Compound, Space group, Theory, Bulk modulus [GPa]
trigonal SiGe, P3m1, DFT-LDA, 85